LAK on r2SCAN geometries predicts that an O atom (bonded to 1 Ga and 3 Zn at 1.86 to 2.05 Å) in low-density non-crystalline InGaZnO4 (mass density 4.75 g/cm³) (defect-free quenched configuration #5) (remark: such values missed their lab check; a learned potential made the glass) has a ¹⁷O NMR quadrupolar coupling parameter C_Q of -2.61 MHz.